DFT results

HgMn6O13 (P-1) by r2SCAN+U -> E_form -1.6 eV per atom